First-principles data

adsorbate-free Ta(110), Cl atom (in ClSi; bonded to Si) of reacted SiCl4 (split into ClSi (on Ta) and 3 × Cl (on Ta)), surface coverage 0.81 nm⁻²
functional: r2SCAN+rVV10
remark: other products may be lower
Cl–Si bond length: 2.07 Å
height above the topmost non-hydrogen atom of the adsorbate-free surface: 3.9 Å

V_O near the interface of orthorhombic Hf0.5Zr0.5O2 with its (100) face on amorphous Al2O3, 4.6 Å into orthorhombic Hf0.5Zr0.5O2 from interface 2, site bonded to 1 Hf + 2 Zr
functional: HSE06
remark: one site in one model
net spin moment, q = -1: 1 Bohr magnetons
min. Hf-Zr distance across vacancy (charge state -1): 3.39 Å
largest Hirshfeld atomic magnetic moment, on Zr, in charge state -1: 0.24 Bohr magnetons

WC-type TaN, V(Ta)-Zr(Ta), in the lowest-energy configuration along its migration path
functional: RPBE
remark: a rival form or path lies close; not checked against measurements
P_min, lowest principal value of the elastic dipole tensor Pij (P > 0 for expansion): -15.6 eV
second-largest principal component of the elastic dipole tensor (positive if the defect expands the lattice): 1.8 eV
largest principal value of the elastic dipole tensor (positive for lattice expansion): 7.1 eV

gaseous AlCl2(NH3), name: amminedichloroaluminium
functional: binary-encounter-Bethe (BEB) theory on G0W0 levels//ωB97X-D3(BJ)
remark: not checked against measurements
electron-impact TICS at 8 eV: 0.0770 Å²
electron-impact TICS at 10 eV: 0.474 Å²
electron-impact TICS at 12 eV: 1.08 Å²
electron-impact TICS at 15 eV: 3.18 Å²
electron-impact TICS at 20 eV: 6.34 Å²
electron-impact TICS at 30 eV: 10.5 Å²

Mo3Si (space group Pm-3n), free-standing 1.16 nm thick (100) film, 9 atomic layers, both faces Mo/Si-terminated, 300 K, current along the more conductive in-plane <100> axis
functional: PBEsol + non-self-consistent spin-orbit coupling on rescaled r2SCAN geometries
remark: not checked against measurements
ballistic conductance divided by width (Gb/W): 12.2 G₀/nm
ballistic conductance per unit area: 0.818 ×10¹⁵ S/m²
Sharvin conductance per unit area relative to the bulk value: 1.02
conductivity ratio σ/σ_bulk assuming equal, constant relaxation times: 0.824

reaction Hf(N(CH3)2)4(NH3)* → Hf(N(CH3)2)3(NH3)* + N(CH3)2* on Hf/N-terminated HfN(100)
functional: optB88-vdW//rev-vdW-DF2
remark: the same calculation in rev-vdW-DF2 missed its lab check
activation energy from the adsorbed reactant: 0.72 eV

the reactant complex of the gas-phase ligand exchange Hf(N(CH3)2)3Cp + AlCl3 → Hf(N(CH3)2)3Cl + AlCpCl2, singlet
functional: ωB97X-D3(BJ)
Al–C separation for the bond created by the reaction: 3.67 Å
MBO of the Al–C bond that forms in the reaction: 0.00

Ge(111), with one H on each top Ge atom, ordered monolayer of the alkyne C20H38 (Ge-H* + R-C≡CH → Ge-CH=CHR*, R = octadecyl)
functional: rev-vdW-DF2
remark: not checked against measurements; a small difference, which magnifies errors
incremental reaction energy per added molecule (3.61 → 4.81 nm⁻², negative if exothermic): -3.7 eV